CuIn (space group #194) (under uniaxial strain of +3% in the [1$\bar{1}$00] direction, other dimensions fixed) was studied in r²SCAN, where its density of states within about 0.2 eV of the Fermi level equals 0.425 states/eV per atom, its mean Fermi velocity equals 10.52 10⁵ m/s, its energy relative to the unstrained cell equals 4.741 meV/atom and its uniaxial stress, positive in tension equals 2.713 GPa. Within GGA-PBEsol, ordered Sr$_{1.75}$Ca$_{0.25}$As (space group #160) is found to have a lowest optical phonon at the zone centre (negative if imaginary) of 46.00 cm⁻¹. Sr$_{5}$CaMg$_{2}$Ag$_{4}$ (space group #139) (lattice parameters set to BaSr$_{5}$Mg$_{2}$Ag$_{4}$ values) was studied in GGA-PBEsol (remark: without LO-TO splitting), where its top optical phonon equals 159 cm-1. Within GGA-PBEsol, ordered In$_{0.875}$Al$_{0.125}$P (space group #160) is found to have a volume of 24.7 Å³/atom. Within HSE, SrCu (space group #166) (under uniaxial strain of -3% in the [0001] direction, other dimensions fixed) is found to have a density of states within about 0.2 eV of the Fermi level of 0.460 states/eV per atom, a mean Fermi velocity of 6.055 10⁵ m/s, an energy relative to the unstrained cell of 3.036 meV/atom and a uniaxial stress, positive in tension of -1.089 GPa. In experiments on unstrained CaO (Fm-3m), the static permittivity is 11.8 (283 K, at 2 MHz). lime (CaO) (under biaxial strain of +1.6% in the (111) plane, other dimensions fixed) was studied in GGA-PBEsol, where its static permittivity equals 17.5. CsInCl$_{2}$ (space group #166) (lattice parameters set to CsInBr$_{2}$ values) was studied in r²SCAN, where its calculated band gap equals 3.31 eV. BaSn$_{2}$S$_{3}$ (space group #139) was studied in HSE, where its calculated band gap equals 0.85 eV. Within optB88-vdW, LaCuS2 (space group P-421m) is found to have a calculated band gap of 1.07 eV. Within GGA-PBEsol, CaAg$_{2}$Si$_{2}$ (space group #139) is found to have a phonon-limited resistivity at 300 K of 8.3 μΩ cm. Ba2ZrSnO6 (space group Fm-3m) was studied in r²SCAN, where its static permittivity equals 24.2. Within r²SCAN+D3(BJ), Re4S5Se3 (space group P3m1, no. 156) is found to have a density of states within about 0.4 eV of the Fermi level of 0.823 states/eV per atom. Sn$_{2}$TeMoS$_{8}$ (space group #156) was studied in rVV10 (remark: without LO-TO splitting), where its top optical phonon equals 358 cm-1. When Ag2HgSnS4 (orthorhombic) is measured, the band gap is 1.38 eV (298 K). Ag$_{2}$HgSnS$_{4}$ (space group #121) was studied in HSE, where its calculated band gap equals 1.01 eV. ordered HgSe$_{0.6}$Te$_{0.4}$ (space group #12) was studied in GGA-PBEsol, where its volume equals 24.6 Å³/atom. Within r²SCAN+SOC, HgScAu2Si2 (space group P-6m2) is found to have a density of states within about 0.2 eV of the Fermi level of 0.292 states/eV per atom. Ca2ScN3 (space group Immm) was studied in optB86b-vdW (remark: doubtful: a missing or small moment may come from starting with too little spin, or none), where its density of states within about 0.2 eV of the Fermi level equals 0.955 states/eV per atom. alpha′-Ag$_{3}$In (space group #221) was studied in GGA-PBEsol, where its density of states within about 0.2 eV of the Fermi level equals 0.295 states/eV per atom and its mean Fermi velocity equals 12.23 10⁵ m/s. Within HSE, CuNiGaAl (space group #99) (lattice parameters set to PdNiGaAl values) is found to have a calculated band gap of 0.00 eV. Within OFR2, Zr2Ti2GeSi (space group P4mm) (-1% biaxial strain in the (001) plane) is found to have a density of states within about 0.2 eV of the Fermi level of 0.845 states/eV per atom, an energy relative to the unstrained cell of 3.101 meV/atom and a mean in-plane stress, positive in tension of -2.781 GPa. ordered Mg$_{0.75}$Cd$_{0.25}$O (space group #156) was studied in GGA-PBEsol (remark: doubtful), where its static permittivity equals 7.1. Within HISS, MoNi2 (space group P6/mmm) is found to have an elastic Debye temperature of 457.1 K. Within GGA-PBEsol, CsAuHgTe2 (space group Cmme) is found to have a hole mass (harmonic mean over directions) of 0.473 m_e, a shear modulus (Hill average) of 4.31 GPa, a Young's modulus (Hill average) of 11.88 GPa, a Poisson's ratio (Hill average) of 0.378 and a longitudinal speed of sound in a polycrystal of 1.740 km/s. Sn$_{5}$Si (space group #189) was studied in GGA-PBEsol, where its volume equals 24.4 Å³/atom.